First-principles data

gaseous In(Me-amd), name: (N,N'-dimethylacetamidinato)indium | G0W0@ωB97X-D3(BJ)//ωB97X-D3(BJ) (remark: not checked against measurements) | binding energy of occupied level 14 counted down from the HOMO, degenerate levels counted once: 22.6 eV | binding energy of occupied level 15 counted down from the HOMO, degenerate levels counted once: 23.2 eV | binding energy of occupied level 16 counted down from the HOMO, degenerate levels counted once: 23.4 eV | binding energy of occupied level 17 counted down from the HOMO, degenerate levels counted once: 23.5 eV | binding energy of occupied level 18 counted down from the HOMO, degenerate levels counted once: 26.2 eV | binding energy of occupied level 19 counted down from the HOMO, degenerate levels counted once: 28.7 eV
cluster of 2 bismuth atoms on a (0001)-oriented 4H-SiC substrate passivated with one H per uppermost Si atom, energetically preferred 3D or upright adsorption geometry | r2SCAN+rVV10 | min. d(Bi–Bi), intracluster: 2.67 Å | shortest distance to a surface H atom: 3.26 Å | total Bader charge of the cluster: 0.02 e | net Hirshfeld spin moment of the cluster: 0.0 Bohr magnetons | adhesion energy of the cluster to the support, without cluster relaxation energy (positive = attractive): 0.19 eV
initially bare Ag(100), after adsorbing 24.1 F per nm², reaction HF(g) → F(surface) + 1/2 H2(g), 1.33 nm² cell | rev-vdW-DF2//r2SCAN+rVV10 (remark: r2SCAN+rVV10 missed its lab check; a rebuilt layer, which a real surface needn't reach) | mean reaction energy between zero coverage and this coverage: 0.46 eV
a-InZnO (In:Zn = 1:5), Zn atom (bonded to 5 O; 2.33 Å from the defect) at interstitial H (charge +1; as a hydroxyl; nearest metals Zn at 2.2 Å, Zn at 2.3 Å, Zn at 2.5 Å, Zn at 2.8 Å and Zn at 2.9 Å) | LAK on r2SCAN geometries (remark: such values missed their lab check; a learned potential made the glass) | ⁶⁷Zn quadrupolar coupling constant C_Q: 22.6 MHz
non-crystalline In–Ga–Zn oxide with [In]:[Ga]:[Zn] = 10:1:1, O atom (bonded to 2 In and 1 Zn; 3.30 Å from the defect) at an O vacancy holding one H (charge -1; as H on metal; the missing O was bonded to 3 In and 1 Zn; nearest metals In at 2.1 Å, In at 2.1 Å, Zn at 2.2 Å, In at 2.6 Å and Zn at 3.7 Å) | r2SCAN (remark: such values missed their lab check; a learned potential made the glass; it may ionize in a larger cell; metals trap two of the electrons, and in HSE06 such forms are almost never as stable as charge +1) | C_Q (e²qQ/h) of ¹⁷O: -5.21 MHz | EFG asymmetry parameter η: 0.73
cubic indium oxide, Al replacing In neighboring Mo replacing In (Al<sub>In</sub>–Mo<sub>In</sub>), charge +1, spin 1, on the In site with 6 O at a mean 2.18 Å and the In site with 6 O at a mean 2.19 Å, about C1 symmetry, nucleus: In with 6 O at 2.13 to 2.26 Å, 3.39 Å from the atom with the most spin | DD-PBE0 on HSE06 geometries (remark: rough, as it's sensitive to the k-mesh; the isotropic part lacks core polarization) | ¹¹⁵In isotropic hyperfine constant: 111 MHz | ¹¹⁵In dipolar hyperfine coupling T (A∥ = A<sub>iso</sub> + 2T): 2.24 MHz
α-Al<sub>2</sub>O<sub>3</sub>(0001), hydroxylated, 15.3 bridging OH groups/nm², reaction O-H* + O-AlEt2* → (O)2AlEt* + C2H6 (later ligand exchange; following O-H* + AlEt3 → O-AlEt2* + C2H6; the grafted Al is bonded to one O and one OH of the surface), 1.37 nm² simulation cell | RPBE//r2SCAN+rVV10 (remark: not checked against measurements) | energy change of reaction to the separated products at the most favorable site identified: -2.13 eV
reaction N2H4* → 2 NH2* on Ru(0001) precovered with 1.3 chd per nm², 1.59 nm² cell, chd: 1,3-cyclohexadiene | rev-vdW-DF2 (remark: not checked against measurements; the search may have missed a lower arrangement of the layer) | surface reaction energy ΔE, each adsorbate in its own cell: -1.77 eV
Si dangling-bond site (neighbours: two C, one O) near the SiO<sub>2</sub>-on-3C-SiC(001) interface, 0.8 Å into the 3C-SiC from interface 1 | TASK (remark: one site in one model; shallow levels aren't counted) | stable charge with the Fermi level at the VBM of 3C-SiC: 1 e | stable charge with the Fermi level at the CBM of 3C-SiC: 0.00 e
monoclinic HfO2 (P21/c), S on O's site next to a vacancy of O, on the O site with 3 Hf neighbours at a mean 2.08 Å and the O site with 3 Hf neighbours at a mean 2.08 Å, net spin 1 μB at charge -1 and 0 μB at charge -2 | HISS + one-dimensional multiphonon theory with HSE06 coupling (remark: it has rearranged away from the named sites; one charge is never the lowest (negative U); such values missed their lab check badly, and real capture can be far faster) | σ<sub>n</sub>(T = 300 K) for direct multiphonon capture of an electron at a defect of charge -1: 4.4e-18 cm²
reaction MoH2Cp2* + O* → MoH2(cyclo[CCHCHCHCH])(Cp)* + OH* on Mo(321) precovered with 10.8 O per nm², periodic surface cell of 1.67 square nanometres | rev-vdW-DF2 (remark: this method missed its lab check on clean surfaces' barriers; the barrier may be far too high, as the path may not begin at the reactant's lowest pose; the clean surface's cell may differ in width; it binds differently on the clean surface) | TS energy shift, covered minus clean surface, gas-referenced: 3.54 eV
unpassivated Ir(111) surface, reaction SiMe3(NMe2) → SiMe3* + NMe2* (dissociative adsorption), 1.02 nm² simulation cell | r2SCAN+rVV10 (remark: this method missed its lab check on barriers; a structure isn't fully relaxed) | energy barrier measured from the adsorbed state: 1.08 eV | transition state energy with respect to the isolated reactants: -0.34 eV | reverse activation energy from an intermediate: 1.30 eV | max(E<sub>j</sub> − E<sub>i</sub>) over all states i and later states j of the reaction path: 1.08 eV
CH<sub>3</sub>NC(CH<sub>2</sub>)NCH<sub>2</sub> on Al/Cu-terminated θ-CuAl<sub>2</sub>(101) | rev-vdW-DF2 (remark: this method missed its lab check) | formation energy E<sub>f</sub> with respect to gaseous CH<sub>4</sub>, NH<sub>3</sub> and H<sub>2</sub>: 3.99 eV
α-cristobalite SiO<sub>2</sub>(101) slab bearing 4.9 single silanols (≡Si-OH) per square nanometer of surface, band of the bend of CH bonded to two C (mixed with the motion of the slab's own bonds; the 8th highest in wavenumber of 8 such; one mode per cell) at the reacting site after the step O-H* + SiPh(OMe)3 → O-SiPh(OMe)2* + MeOH, slab model with a cell area of 1.6 nm² | r2SCAN+rVV10 (remark: the product may have lower forms; less sure, as it couples to atoms that were held) | proportion of the band due to the named motion: 51 %
cubic strontium titanate, Re replacing Ti (Re<sub>Ti</sub>) | HSE06 (remark: this charge state isn't settled) | closest rhenium–oxygen distance, charge state +3: 1.86 Å | rhenium displacement from the lattice site in the +3 charge state: 0.00 Å | closest rhenium–oxygen distance, charge state +2: 1.84 Å | rhenium displacement from the lattice site in the +2 charge state: 0.00 Å | closest rhenium–oxygen distance, charge state +1: 1.92 Å | rhenium displacement from the lattice site in the +1 charge state: 0.00 Å
a-InGaO (In:Ga = 1:2), O atom (bonded to 1 In and 2 Ga; 2.85 Å from the defect) at interstitial H (charge +1; as a hydroxyl; nearest metals Ga at 2.5 Å, Ga at 2.6 Å, Ga at 2.8 Å, Ga at 2.9 Å and In at 3.1 Å) | r2SCAN (remark: such values missed their lab check; a learned potential made the glass; includes a lasting rearrangement of the glass) | C_Q (e²qQ/h) of ¹⁷O: 3.41 MHz | EFG asymmetry parameter η: 0.50
non-crystalline In–Ga–Zn oxide with [In]:[Ga]:[Zn] = 2:3:1, Ga atom (neighbours O at 1.80, 1.85 and 1.93 Å; nearest metal In at 2.99 Å; 1.68 Å from the defect) with the most spin in its sphere at an O vacancy with one H 2.3 Å away (charge 0; as H on metal; the missing O was bonded to 2 In and 1 Ga; the metals nearest to the vacant site are Ga at 1.7 Å, In at 1.8 Å, In at 2.5 Å, Ga at 2.9 Å and Zn at 3.1 Å) | r2SCAN (remark: a learned potential made the glass; this form is never the stable one in HSE06) | s-channel spin population in the atom's projector augmented-wave sphere: 0.046 electrons | p-orbital spin population in the atom's PAW sphere: 0.062 electrons | d-orbital spin population in the atom's PAW sphere: 0.009 electrons
α-Ga<sub>2</sub>O<sub>3</sub> (R-3c) containing 2.6×10²¹ cm⁻³ substitutional Hf on Ga sites (6.25% site fraction), periodically doped with neutral impurities, r2SCAN cell parameters from before doping, excluding SOC | HSE06 on r2SCAN geometries (remark: this method missed its lab check) | calculated electron-induced band gap change in the pristine host (jellium model, equal carrier density): -0.249 eV | optical mass m<sub>opt</sub> with the donors replaced by host atoms and jellium at the same free-electron count: 0.492 mₑ | unscreened plasma frequency of the undoped host with the same number of electrons in a jellium background: 2.70 eV
Sn-substituted Pbca ZrO<sub>2</sub> (antipolar orthorhombic), Sn/(all cations) = 6.25%, epitaxially strained to the (001) plane of the polar phase at 0% biaxial strain, in its own lowest-energy orientation, single Zr<sub>30</sub>Sn<sub>2</sub>O<sub>64</sub> SQS | r2SCAN+rVV10 (remark: not checked against measurements) | shortest edge length of the pseudo-cubic unit cell: 5.030 Å | pseudocubic lattice parameter b<sub>pc</sub>, with a<sub>pc</sub> ≤ b<sub>pc</sub> ≤ c<sub>pc</sub>: 5.057 Å | max(a<sub>pc</sub>, b<sub>pc</sub>, c<sub>pc</sub>): 5.275 Å
HZO (Pc), Ta replacing Hf neighboring Y replacing Hf (Ta<sub>Hf</sub>–Y<sub>Hf</sub>), polar orthorhombic phase, Hf and Zr in alternate (001) planes, charge +1, spin 1/2, about C1 symmetry, nucleus: Ta with 7 O at 1.93 to 2.20 Å, part of the defect, 4.32 Å from the atom with the most spin | r2SCAN on HSE06 geometries (remark: a lower, rearranged state exists) | spin density integrated over the atom's Voronoi cell: -0.001 electrons
gallium nitride, B replacing Ga neighboring Li replacing Ga (B<sub>Ga</sub>–Li<sub>Ga</sub>), charge -2, C1 symmetry, local vibrational mode: the 8th highest of 8 found about its light atoms, in a phonon gap | r2SCAN (remark: its lab check passed, but had no case like this; further local modes may be missing) | Δω<sub>harm</sub> (¹¹B→¹⁰B at defect B): 1.8 cm⁻¹ | harmonic wavenumber shift Δν for ¹⁵N-for-¹⁴N substitution at one nitrogen atom 1.55 Å from the defect's boron: -5.0 cm⁻¹
β-gallium oxide, Be replacing Ga neighboring Ti replacing Ga (Be<sub>Ga</sub>–Ti<sub>Ga</sub>), charge +1, spin 1/2, on the Ga site with 4 O at a mean 1.84 Å and the Ga site with 6 O at a mean 2.00 Å, about Cs symmetry, nucleus: O with 1 Be at 1.59 Å and 2 Ga at 1.83 to 1.94 Å, 2.68 Å from the atom with the most spin, mean of 2 alike | r2SCAN on HSE06 geometries (remark: in a test radical the isotropic part was over 25% off the all-electron value) | ¹⁷O isotropic hyperfine coupling constant: -5.95 MHz | electron–nuclear dipolar coupling constant T for ¹⁷O (A∥ = A<sub>iso</sub> + 2T): -7.89 MHz
O_i point defect near the interface of a-Al<sub>2</sub>O<sub>3</sub> on a-In<sub>3</sub>GaZn<sub>2</sub>O<sub>8</sub>, 2.2 Å into the amorphous Al<sub>2</sub>O<sub>3</sub> layer from interface #1, charge-+2 geometry bonded to 1 Al + 1 In + 1 O, charge--2 geometry bonded to 2 Al + 1 In | HSE06 (remark: one site in one model; this method missed its lab check) | thermodynamic transition level ε(+1/0) relative to the valence band maximum of amorphous In<sub>3</sub>GaZn<sub>2</sub>O<sub>8</sub>: 1.17 eV | depth of the (+1/0) defect level below the conduction band edge of amorphous In<sub>3</sub>GaZn<sub>2</sub>O<sub>8</sub>: 1.10 eV | thermodynamic transition level ε(+1/0) relative to the valence band maximum of amorphous Al<sub>2</sub>O<sub>3</sub>: 1.10 eV | depth of the (+1/0) defect level below the conduction band edge of amorphous Al<sub>2</sub>O<sub>3</sub>: 4.34 eV
the reaction SiFI3* → SiFI2* + I* on Si/Ti-terminated C54-TiSi2(131) (axes a < b < c) | harmonic transition-state theory on r2SCAN+rVV10//rev-vdW-DF2 (remark: the same calculation in rev-vdW-DF2 missed its lab check on barriers; it probably has a faster way to split; no saddle, as the path falls straight to the products) | log10 k<sub>b</sub> (s⁻¹ per site, unit coverages) at 300 °C: 0.6 | log10 γ at 300 °C, γ = reaction probability per gas-surface collision: 0.0
Fe_B in free-standing monolayer h-BN | r2SCAN+rVV10 (remark: depends on the cell's size; a lower bound, as the guest's own compounds aren't counted; not checked against measurements) | formation energy in charge state 0, B-rich conditions, with Fe in equilibrium with bcc Fe: 6.12 eV | formation energy in charge state 0, N-rich conditions, with Fe in equilibrium with bcc Fe: 3.44 eV
gaseous SnCl2(NHMe2), name: dichloro(dimethylamine)tin | G0W0@ωB97X-D3(BJ)//ωB97X-D3(BJ) (remark: not checked against measurements) | binding energy of occupied level 8 counted down from the HOMO, degenerate levels counted once: 14.5 eV | binding energy of occupied level 9 counted down from the HOMO, degenerate levels counted once: 15.0 eV | binding energy of occupied level 10 counted down from the HOMO, degenerate levels counted once: 15.2 eV | binding energy of occupied level 11 counted down from the HOMO, degenerate levels counted once: 16.5 eV | binding energy of occupied level 12 counted down from the HOMO, degenerate levels counted once: 17.3 eV | binding energy of occupied level 13 counted down from the HOMO, degenerate levels counted once: 18.2 eV
Ar at the fcc Cu Σ17(410)[001] symmetric tilt grain boundary, areal solute density 1/0.79 nm⁻² | RPBE (remark: only its sign in r2SCAN was checked against measurements) | Rice-Wang change in cleavage work per impurity atom (negative when embrittling), impurity left in place on cleavage: -3.46 eV
HfO<sub>2</sub> + 12.5 at.% Al (cation basis), orthorhombic Pbca, antipolar, with 3.12% of O sites empty to balance the dopant charge, epitaxially strained to the (111) plane of the polar phase at 0% biaxial strain, in its own lowest-energy orientation, single Hf<sub>28</sub>Al<sub>4</sub>O<sub>62</sub> SQS | r2SCAN+rVV10 | cell volume normalized per cation site: 32.42 Å3 | mean biaxial stress (tension positive): 3.3 GPa
otherwise clean GaP(110), reaction Ga(CH3)2* → GaCH3* + CH3* (decomposition of an adsorbed fragment; the group's CH3 moves to a surface Ga atom that is bonded to its site, and its Ga atom bonds to a surface Ga atom that is bonded to its site) at two bonded surface atoms (Ga-CH3 and P-Ga(CH3)2), 1.25 nm² cell | r2SCAN+rVV10 (remark: charges from the smooth valence density) | atoms-in-molecules (Bader) charge on the reacting phosphorus in the activated complex: -0.92 e | atoms-in-molecules (Bader) charge on the reacting carbon in the activated complex: -0.50 e
tungstenite (tungsten disulfide) (P6<sub>3</sub>/mmc), Mo replacing W neighboring the H interstitial (Mo<sub>W</sub>–H<sub>i</sub>), 2H phase, experimental lattice parameters, +1 charge state, Cs symmetry | PBEsol | mean separation of the defect's hydrogen atom from 3 neighbouring tungsten atoms: 1.852 Å
a-InZnO (In:Zn = 5:1), In atom (bonded to 5 O and 1 H; to 5 O without the defect; 2.00 Å from the defect) at an O vacancy with one H 4.1 Å away (charge +1; as H on metal; the missing O was bonded to 4 In; the metals nearest to the vacant site are In at 2.2 Å, In at 2.3 Å, In at 2.5 Å, In at 2.7 Å and Zn at 2.9 Å) | r2SCAN (remark: not checked against measurements; a learned potential made the glass; without the cell's charged background, about 0.2 eV higher per unit of positive charge; with the core hole its sign may differ) | In 1s binding energy shift without final-state effects, relative to the In average in the defect-free film: 0.08 eV | initial-state In 1s core-level shift (CLS) from the same atom's binding energy in the pristine structure: -0.04 eV
aqueous-phase attack of the H<sub>2</sub>PO<sub>4</sub>⁻ ion that cleaves the Si–N bond of Si(NH<sub>2</sub>)<sub>2</sub>F-N(SiH<sub>3</sub>)<sub>2</sub> (a cluster representing silicon nitride), explicit solvation by 3 further H2O, 1 mol dm⁻³ etchant, by an associative mechanism | PBE0-D3(BJ)/SMD//B3LYP-D4 (remark: this method missed its lab check) | Gibbs free energy of the reactant complex relative to the separated reactants at 25 °C: 12.9 kJ/mol | free energy of TS1 (Si–O formation with H transfer) relative to the isolated reactants at 25 °C: 30.1 kJ/mol | ΔG(INT1, adduct) at 25 °C relative to separated reactants: -16.4 kJ/mol | free energy of the hydrogen-transfer transition state TS2 with respect to the isolated reactants at 25 °C: -6.5 kJ/mol | second-intermediate free energy referenced to the free reactants (adduct, 25 °C): -22.0 kJ/mol | Gibbs free energy of TS3 (Si–O bond formation with H transfer) relative to the separated reactants at 25 °C: 0.1 kJ/mol